Simulation summary

formula & space group & system & functional & result \\
\hline
aluminum nitride & P6$_3$mc, No. 186 & ordered Sc-for-Al substitution (1 per 2 Al sites), B4 (wurtzite) lattice, electrically neutral P3m1 cell of AlScN$_2$, layered ordering with all-Sc (0001) planes, [-12-10] shear deformation on (10-10), all other stresses held at zero & r²SCAN & separation of the aluminum–nitrogen neighbours most extended by the load when sheared to 0% strain 1.980 Å; separation of the aluminum–nitrogen neighbours most extended by the load when sheared to 1.4% strain 1.986 Å; separation of the aluminum–nitrogen neighbours most extended by the load when sheared to 3.5% strain 1.996 Å; separation of the aluminum–nitrogen neighbours most extended by the load when sheared to 7% strain 2.012 Å; separation of the aluminum–nitrogen neighbours most extended by the load when sheared to 10.5% strain 2.027 Å; separation of the aluminum–nitrogen neighbours most extended by the load when sheared to 14% strain 2.040 Å \\
GaN & P63mc & ordered alloy with Al on 1 of 6 Ga sites, wurtzite structure, neutral Ga5AlN6 cell of symmetry P31m, in shear on (10-10) along [-12-10], other stresses relaxed & r²SCAN & separation of the aluminum–nitrogen neighbours most extended by the load when sheared to 17.5% strain 1.930 Å; separation of the aluminum–nitrogen neighbours most extended by the load when sheared to 21% strain 1.939 Å; separation of the aluminum–nitrogen neighbours most extended by the load when sheared to 24.5% strain 1.949 Å; separation of the aluminum–nitrogen neighbours most extended by the load when sheared to 28% strain 1.957 Å; separation of the aluminum–nitrogen neighbours most extended by the load when sheared to 31.5% strain 1.964 Å \\